Simulation summary

Task: estimate the DFT (r2SCAN) result for the interstitial-interstitial N–O complex in hexagonal Ru (P6_3/mmc) (supercell: 96 sites, separation: 2.48 Å, shared host neighbors: 2, Ru neighbors: 6 for N, 4 for O).
Answer: change in the relaxation volume on pairing -0.3 Å³, largest displacement of a host atom 0.39 Å, Bader charge of N -1.08 e, shortest N-Ru distance 1.97 Å, Bader charge of O -0.96 e and shortest O-Ru distance 1.87 Å